Computed values

CaB12 (calcium dodecaboride) [Fm-3m] / r2SCAN+rVV10 / V/N: 8.1 Å^3/atom
AuRuSc2 [Fm-3m] / r2SCAN+rVV10 / B0: 142 GPa
TlNO3-III [Pnma] / HSE06 with spin-orbit coupling where it matters, over all directions / electron band mass: 2.93 m₀
CrSc6La17O36 [P1] / r²SCAN / D_calc: 5.56 g cm⁻³ / energy relative to competing phases: 84 meV/atom / cohesion energy: 6.91 eV atom⁻¹
V12NbCa3O32 [C2/m] / r2SCAN+U / D_calc: 3.53 g cm⁻³ / energy relative to competing phases: 42 meV/atom / electronic DOS g(EF): 0.11 per eV per atom
InKTe2 [I4/mcm] / r²SCAN / D_calc: 4.82 g cm⁻³ / energy relative to competing phases: -74 meV/atom / cohesion energy: 2.84 eV atom⁻¹
Ga4Zn4Hf3 [Immm], (0 0 1) surface plane / r²SCAN / work function Φ: 4.46 eV
Ca2YSbO6 [R-3] / r²SCAN / B0: 142 GPa
Ca7Pd8GeTe8O48 [P3] / r2SCANh / D_calc: 5.40 g cm⁻³ / energy relative to competing phases: 48 meV/atom
Bi2YO4Br [P4/mmm] / r2SCAN+rVV10 / net spin moment: 0.00 μB per atom
NpAc6O12 [R-3] / r²SCAN / V/N: 18.2 Å^3/atom
Ta7BiO19 [P-6c2], P interstitial (P_i) / r2SCAN, against HSE06's band edges / donor energy level below the bottom of the conduction band: 1.05 eV / EA − EV: 3.36 eV / distance of the deepest charge transition level from the closer band edge: 2.04 eV